Calculations on Cu3PS4 [I-42m] (no spin) with r²SCAN+rVV10 yield a volumetric mass density of 4.28 g/cm^3 and an E_coh per atom of 3.90 eV per atom.